Ga3AlAsBi3 (Pmm2)
functional: MACE-MPA-0 (machine-learned potential)
Hill-averaged shear modulus G<sub>H</sub>: 16.90 GPa
Hill-averaged Young's modulus: 44.96 GPa
ν (Hill average): 0.330
v<sub>L</sub> (polycrystal): 3.223 km/s
polycrystalline transverse sound velocity: 1.624 km/s
Debye temperature from elastic wave velocities: 173.7 K

Hf<sub>2</sub>W (C2/m)
functional: HSE12s
D(E) averaged from about 0.2 eV below to about 0.2 eV above E<sub>F</sub>: 0.657 states/eV per atom

PbHgZnTe3 (I4mm), at 4 GPa
functional: r²SCAN
a-axis length: 4.272 Å
cell parameter along the c axis: 17.80 Å
mass per unit volume: 8.750 g/cc
mean nearest-neighbor separation: 2.881 Å
d<sub>min</sub>(Te–first shell): 2.734 Å
maximum distance from Te to its first-shell neighbors: 3.150 Å

Cu<sub>5</sub>Pt<sub>7</sub> (P3m1)
functional: PET-OMat-S (machine-learned potential)
E<sub>form</sub>: -0.05 eV per atom

MAX-phase Ta<sub>2</sub>GaC
functional: LDA
D(E) averaged from about 0.2 eV below to about 0.2 eV above E<sub>F</sub>: 0.392 states/eV per atom

Ba<sub>2</sub>LuTaO<sub>6</sub> (P4/mmm)
functional: MACE-MPA-0 (machine-learned potential)
E<sub>form</sub>: -3.27 eV per atom

ZrGaZn<sub>2</sub> (I4/mmm)
functional: r²SCAN
mass per unit volume: 7.165 g/cc
mean nearest-neighbor separation: 2.811 Å
a-axis length: 3.976 Å
cell parameter along the c axis: 8.556 Å
average of the 12 shortest interatomic distances from the Zn site: 2.884 Å

K<sub>2</sub>MnGeF<sub>6</sub> (R-3), under biaxial strain of +2% in the (0001) plane
functional: HSE
atomic volume: 16.2 A^3/atom

CaLaFe<sub>4</sub>Ge<sub>4</sub> (P4/mmm)
functional: PBEsol+DMFT
max. long-lived d moment (PM state): 0.687 μ_B
instantaneous d-shell moment (maximum over sites): 1.863 μ_B
quasiparticle mass enhancement factor m*/m<sub>b</sub>: 1.798

C<sub>12</sub>H<sub>16</sub>CdN<sub>2</sub>S<sub>8</sub> (C2/m), under biaxial strain of +1.6% in the (010) plane
functional: rVV10
atomic volume: 13.8 A^3/atom

GaN4 (C2/m)
functional: GGA-PBEsol
bulk modulus B<sub>0</sub>: 136 GPa

PtBiS (P2<sub>1</sub>3)
functional: BEEF-vdW
bulk modulus B<sub>0</sub>: 84 GPa

K<sub>3</sub>Ag<sub>3</sub>SbAs (R3m), at 6 gigapascals
functional: evGW0@PBEsol
calculated direct gap E<sub>g</sub>,dir: 1.232 eV
median optical transition energy E<sub>med</sub>: 3.251 eV

VRe (Imma)
functional: PET-OMat-S (machine-learned potential)
Hill-averaged shear modulus G<sub>H</sub>: 132.1 GPa
Hill-averaged Young's modulus: 340.2 GPa
ν (Hill average): 0.288
v<sub>L</sub> (polycrystal): 5.634 km/s
polycrystalline transverse sound velocity: 3.074 km/s
Debye temperature from elastic wave velocities: 422.6 K

RuNiGe2Si2 (R-3m)
functional: GGA-PBEsol
E<sub>form</sub>: -0.24 eV per atom

Er<sub>3</sub>Y<sub>5</sub>Mn<sub>2</sub>Pt<sub>2</sub> (I-4m2)
functional: GGA-PBE
atomic volume: 25.6 A^3/atom